α-cristobalite SiO2(101) with 4.9 Q³ silanols/nm², C atom (in C4FeO4; bonded to O and Fe; one of 4 alike) of the adsorbed product of the step Fe(CO)5 → Fe(CO)4* + CO, areal coverage of 0.61 per square nanometer; r2SCAN on r2SCAN+rVV10 geometries (remark: the product may have lower forms; less sure, as electrons probably drifted into a level that the hole pulls down); Bader charge of C with the core hole (hole charge included) 0.34 e; screening electrons gained by the adsorbate with the core hole (Bader count, which overstates charge transfer) 0.11
fluorinated monoclinic HfO2(001) with 7.6 × 10¹⁴ bridging F atoms/cm², C atom (bonded to 2 C and N) of intact adsorbed aniline, areal coverage of 0.95 per square nanometer; r2SCAN on r2SCAN+rVV10 geometries (remark: one of several forms of this termination; the surface is metastable, as it has a lower form); Q_Bader of C (ground state) 0.40 e; Bader charge of C with the core hole (hole charge included) -0.88 e; screening electrons gained by the adsorbate with the core hole (Bader count, which overstates charge transfer) 0.10
(0001) face of beta-Si3N4 bearing 6.0 NH2 and 6.0 NH species per square nanometre, C atom (in a molecule with no bond to the surface; bonded to 2 C and 2 Co) of intact adsorbed dicobalt hexacarbonyl tert-butylacetylene, areal coverage of 0.67 per square nanometer; r2SCAN on r2SCAN+rVV10 geometries; Q_Bader of C (ground state) -0.34 e
pristine Al(111), C atom (bonded to 3 H and N; one of 2 alike) of intact adsorbed SiH3(NMe2), areal coverage of 0.91 per square nanometer; r2SCAN on r2SCAN+rVV10 geometries; Q_Bader of C (ground state) 0.24 e
bare GaN(10-10), C atom (bonded to 2 H and C, and to Ga of the surface) of intact adsorbed C2H4, coverage 1.01 per nm²; r2SCAN on r2SCAN+rVV10 geometries; Q_Bader of C (ground state) -0.40 e; Bader charge of C with the core hole (hole charge included) -1.19 e; screening electrons gained by the adsorbate with the core hole (Bader count, which overstates charge transfer) 0.48
Ru(0001), with a quarter layer of O in hcp hollows (2×2), C atom (bonded to N and 3 C; one of 2 alike) of intact adsorbed SiH2(NHtBu)2, coverage 0.57 per nm²; r2SCAN on r2SCAN+rVV10 geometries (remark: at best metastable, as a reacted form is lower); Q_Bader of C (ground state) 0.42 e; Bader charge of C with the core hole (hole charge included) -0.68 e; screening electrons gained by the adsorbate with the core hole (Bader count, which overstates charge transfer) 0.30
hydroxylated hexagonal La2O3(0001) surface at a coverage of 10.0 OH nm⁻², C atom (in C8H20N2OTa; bonded to N and 3 C) of the adsorbed product of the step O-Ta(NtBu)(NEt2)2* + H2O → O-Ta(NtBu)(NEt2)(OH)* + HNEt2 (earlier: Ta(NtBu)(NEt2)3 binds at O-H and loses NEt2 as HNEt2), areal coverage of 0.83 per square nanometer; r2SCAN on r2SCAN+rVV10 geometries (remark: one of several forms of this termination; the surface is metastable, as it has a lower form; the product may have lower forms); Q_Bader of C (ground state) 0.53 e
4H-SiC, F-Be pair (F_i–Be_Si), 4H, q = -1, Si site (4 × C at 1.89–1.90 Å); r2SCAN meta-GGA; Bader charge on a single C atom at 2.0 Å from the defect centre -2.73 e; Bader charge on a single C atom at 2.1 Å from the defect centre -2.75 e; Bader charge of one C atom 2.2 Å from the defect center (lower value of the 2 types at that distance) -2.77 e; C QTAIM charge (single atom, 2.2 Å from the defect centre, higher-valued of 2 site types there) -1.51 e; Si Bader charge averaged over 3 atoms located 2.9 Å from the center of the defect 2.72 e; Bader charge on a single Si atom at 3.0 Å from the defect centre 2.75 e
hydroxylated α-Al2O3 (0001) facet with bridge-bonded OH at a surface concentration of 15.3/nm², C atom (in a molecule with no bond to the surface; bonded to O and 2 C; one of 2 alike) of intact adsorbed 2,2,6,6-tetramethyl-3,5-heptanedione (enol), areal coverage of 0.73 per square nanometer; r2SCAN on r2SCAN+rVV10 geometries (remark: less sure, as electrons probably drifted into a level that the hole pulls down); Bader charge of C with the core hole (hole charge included) -0.26 e; screening electrons gained by the adsorbate with the core hole (Bader count, which overstates charge transfer) 0.09